PdRh3Ti8 [P4/mmm, #123] by r2SCAN (remark: metallic, and in good metals electrons carry most of the heat) => B/G 2.07, compressional wave velocity 6.19 km s⁻¹, transverse sound velocity 3.36 km s⁻¹, Debye sound velocity vD 3.75 km s⁻¹, T_Debye 448 K, minimum lattice thermal conductivity κ_min 1.2 W/m·K
Ti3MoPt [Cmcm] by r2SCAN => single-crystal elastic constant C44 76.4 GPa, single-crystal elastic constant C55 119 GPa, single-crystal elastic constant C66 79.2 GPa